At the DFT (PBE) level, a sheet of SiP (on the lattice of GeP) shows an IP of 5.7 eV.
At the PBE+D3 level, a two-dimensional structure of SnSSe (+1.5% biaxial strain in its plane) (remark: doubtful) shows an IP of 6.3 eV.
According to DFT (r2SCAN), a two-dimensional structure of BiSbS3 (remark: doubtful) has an IP of 6.3 eV.
At the PBEsol0 level, a sheet of As6SSe4Te4 (on the lattice of Sb6SSe4Te4) (remark: doubtful: a control may not isolate what it is meant to, or may not be quite as described) shows an IP of 6.1 eV.
At the rev-vdW-DF2 level, a two-dimensional structure of SnO2 (tin(IV) oxide) shows an IP of 8.5 eV.
According to HSE06@PBE, a two-dimensional structure of PbO (plumbous oxide) has an IP of 5.8 eV.
According to PBE+rVV10L, a two-dimensional structure of Bi3SbSe2Te4 (+1.5% biaxial strain in its plane) (remark: doubtful) has an IP of 5.8 eV.
According to DFT (r2SCAN), a two-dimensional structure of WSeTe has an IP of 5.0 eV.
At the DFT (r2SCAN) level, a sheet of GeBiGaSe4 shows an IP of 5.6 eV.
At the DFT (PBE) level, a two-dimensional structure of SnPt2SSe5 (+1% uniaxial strain in its plane, at right angles to a shortest lattice vector) (remark: doubtful) shows an IP of 5.6 eV.
At the DFT (PBEsol) level, a two-dimensional structure of HfW2S3Se3 (+1.5% biaxial strain in its plane) (remark: doubtful) shows an IP of 5.7 eV.
At the DFT (PBEsol) level, a sheet of Si3C5 (-1.6% biaxial strain in its plane) (remark: doubtful) shows an IP of 4.7 eV.
At the optB86b-vdW level, a sheet of BiSbSe2Te shows an IP of 5.8 eV.
At the PBE0@PBE level, a sheet of SnSb2Te4 shows an IP of 5.1 eV.
At the DFT (PBE) level, a two-dimensional structure of WMoSe3Te (remark: doubtful) shows an IP of 5.3 eV.
According to DFT (r2SCAN), a sheet of Sb4Se3Te3 (+4.5% biaxial strain in its plane) (remark: doubtful) has an IP of 5.4 eV.
At the vdW-DF level, a two-dimensional structure of ordered W0.5Mo0.5S2 (+2% uniaxial strain in its plane, at right angles to a shortest lattice vector) shows an IP of 5.8 eV.
According to DFT (PBE), a two-dimensional structure of SnYSbTe4 (on the lattice of SnBiSbTe4) (remark: doubtful) has an IP of 5.9 eV.
According to SCAN, a two-dimensional structure of InS (indium(II) sulfide) has an IP of 6.6 eV.
At the DFT (PBEsol) level, a two-dimensional structure of ordered InSe0.5S0.5 shows an IP of 6.2 eV.
At the vdW-DF-cx level, a two-dimensional structure of WMoS2Te2 (remark: doubtful) shows an IP of 4.4 eV.
According to DFT (PBE), a two-dimensional structure of ordered In0.5Ga0.5Se (remark: doubtful) has an IP of 5.8 eV.
At the DFT (PBEsol) level, a two-dimensional structure of ZrTiSnSe6 shows an IP of 5.6 eV.
At the DFT (PBEsol) level, a sheet of MgP2SnS6 (+0.8% biaxial strain in its plane) shows an IP of 5.7 eV.
At the DFT (PBEsol) level, a two-dimensional structure of MoTe2 (molybdenum(IV) telluride) (+4.8% uniaxial strain along a shortest lattice vector, other dimensions held) shows an IP of 5.0 eV.
According to hybrid DFT (HSE06), a two-dimensional structure of In3GaTe2Se2 (-1% uniaxial strain in its plane, at right angles to a shortest lattice vector) (remark: doubtful) has an IP of 6.1 eV.
At the rev-vdW-DF2 level, a two-dimensional structure of ordered W0.5Mo0.5Te2 shows an IP of 4.2 eV.
According to DFT (PBEsol), a two-dimensional structure of ordered Bi2Te0.5Se2.5 (remark: doubtful) has an IP of 5.9 eV.
At the HSE06@PBE level, a two-dimensional structure of ordered HfS0.5Se1.5 (+6% biaxial strain in its plane) shows an IP of 6.7 eV.
At the DFT (PBEsol) level, a two-dimensional structure of HgSbSeS2 shows an IP of 5.8 eV.
At the HSE06@PBE level, a two-dimensional structure of ordered GeTe0.5Se0.5 (+2% uniaxial strain along a shortest lattice vector, other dimensions held) (remark: doubtful) shows an IP of 4.7 eV.
According to hybrid DFT (HSE06), a two-dimensional structure of PtSe2 (platinum(IV) selenide) has an IP of 6.2 eV.